DFT results

monoclinic FTeV (space group P2/m) by r2SCAN+rVV10 (remark: the magnetic order is undecided) → maximum local magnetic moment 2.09 Bohr magnetons, magnetization 0.41 T, absolute spin polarisation at the Fermi level 79 %, energy gain of the FM state over the most stable alternative spin configuration 2 meV per magnetic atom
orthorhombic Li<sub>4</sub>GeS<sub>4</sub> (lithium thiogermanate) (space group Pnma) by r²SCAN → compression modulus 35 GPa
ScC3N5 (space group P21/c) by r2SCAN+rVV10 → magnetization M 0.00 μ_B/atom
hexagonal In<sub>2</sub>N<sub>2</sub>W (space group P-6) by r²SCAN → volumetric mass density 8.94 g/cm³, cohesive energy (E<sub>coh</sub>) 4.71 eV/atom, DOS at the Fermi level 0.32 per eV per atom
monoclinic IrO<sub>4</sub>Y (space group P2<sub>1</sub>/c) by r²SCAN → stabilization energy of the most stable spin configuration found, collinear or not, relative to the trial's own configuration 0.0 meV per magnetic atom, energy lowering due to spin noncollinearity with the structure frozen 0.0 meV per magnetic atom, energy lowering from the most stable collinear to a non-collinear spin structure 0.0 meV per magnetic atom, energy gain of noncoplanar order over the lowest coplanar or collinear state 0.0 meV per magnetic atom, stabilization energy of the lowest collinear or noncollinear state relative to the ferromagnet 41 meV per magnetic atom, magnetisation with non-collinear order allowed 0.00 T
NaTh2AgSb2O2 (space group P-4m2) by r²SCAN → formation energy -1.96 eV/atom
tetragonal N<sub>2</sub>TeTh<sub>2</sub> (space group I4/mmm) by HSE → calculated band gap 2.34 eV
tetragonal Mn<sub>2</sub>NNaS (space group P4mm) by r²SCAN → maximum local magnetic moment 3.54 Bohr magnetons, magnetization 0.00 T, energy gain of the FM state over the most stable alternative spin configuration -464 meV per magnetic atom
Cs2Te (space group I-42d), (001) surface by r2SCAN+rVV10 → specific surface energy 0.21 J/m2
orthorhombic Cu<sub>2</sub>Se<sub>3</sub> (space group Fdd2) by r²SCAN → volumetric mass density 5.71 g/cm³, energy above the convex hull of competing phases 99 meV per atom, cohesive energy (E<sub>coh</sub>) 3.14 eV/atom, DOS at the Fermi level 0.35 per eV per atom
LiB2H7 (space group C2) by r²SCAN → formation energy -0.21 eV/atom
NiBTe3 (space group I4/mmm) by r2SCAN+rVV10 → cell volume per atom 24.0 Å3/atom
trigonal FeGa<sub>3</sub>Pd (space group P3m1) by r²SCAN → calculated band gap 0.00 eV
tetragonal Cd<sub>5</sub>Cs<sub>2</sub>Te<sub>6</sub> (space group P-4m2) by HSEsol → formation energy -0.66 eV/atom
orthorhombic Co<sub>2</sub>Cu<sub>2</sub>H<sub>5</sub>Ni<sub>6</sub> (space group Cmmm) by r²SCAN → shear modulus G 82 GPa, elastic modulus (E) 215 GPa
cubic KNaO<sub>6</sub>Tc<sub>2</sub> (space group Fm-3m), (211) face by r²SCAN → E<sub>vac</sub> − E<sub>F</sub> 4.59 eV
cubic Co<sub>3</sub>NaO<sub>12</sub>Ru<sub>4</sub> (space group Im-3), (301) face by r²SCAN → specific surface energy 1.66 J/m2
orthorhombic Cu<sub>2</sub>NiW (space group Pmc2<sub>1</sub>) by r²SCAN → formation energy 0.04 eV/atom
monoclinic Fe<sub>2</sub>S<sub>2</sub>Se (space group C2/m) by r2SCAN+rVV10 → formation energy -0.41 eV/atom
orthorhombic CrMoO<sub>4</sub> (space group Cmmm) by r2SCAN+U → shear modulus G 122 GPa, elastic modulus (E) 312 GPa
triclinic Cu<sub>3</sub>NiO<sub>4</sub> (space group P-1) by r2SCAN+U → volumetric mass density 6.46 g/cm³, energy above the convex hull of competing phases 31 meV per atom
tetragonal Al<sub>8</sub>CuFe<sub>6</sub>Pd (space group P4/mmm) by r²SCAN → magnetization M 0.26 μ_B/atom
Ni3Al4 (space group Cmmm) by r²SCAN → volumetric mass density 5.20 g/cm³, energy above the convex hull of competing phases 28 meV per atom, cohesive energy (E<sub>coh</sub>) 4.67 eV/atom, DOS at the Fermi level 0.33 per eV per atom
orthorhombic Ir<sub>3</sub>Pt<sub>3</sub>Zr<sub>2</sub> (space group Pmmm), (112) face by r²SCAN → specific surface energy 2.35 J/m2